First-principles data

Calculations on neutral Ta on the Ti site in tetragonal Ti₂TaRu₃ (space group #123) (supercell of 24 atoms) with DFT-LDA yield a mean outward relaxation of the nearest neighbours around the defect of 0.017 Å and a greatest distance moved by any host atom of 0.024 Å.